Simulation summary

At the r2SCAN level, FeCo6Ga5 in Cmmm shows a total magnetic moment per atom of 0.00 Bohr magnetons per atom.

At the r2SCAN level, PbRe2O8 (lead(II) perrhenate) in P-3 shows a total magnetic moment per atom of 0.00 Bohr magnetons per atom.

According to r2SCAN, Cu3S4 in Fd-3m has a total magnetic moment per atom of 0.00 Bohr magnetons per atom.

According to r2SCAN, Co4SiP3 in Pm (remark: the magnetic order is undecided) has a total magnetic moment per atom of 0.05 Bohr magnetons per atom.

According to r2SCAN, YZr5N4 in C2/m has a total magnetic moment per atom of 0.00 Bohr magnetons per atom.

At the r2SCAN+rVV10 level, KCu3S2 in R-3m shows a total magnetic moment per atom of 0.00 Bohr magnetons per atom.

According to HSE06, Cu3VO4 (copper(I) orthovanadate) in Pmn21 has a total magnetic moment per atom of 0.00 Bohr magnetons per atom.

At the r2SCAN level, LiNi4Be3 in Im-3m shows a total magnetic moment per atom of 0.00 Bohr magnetons per atom.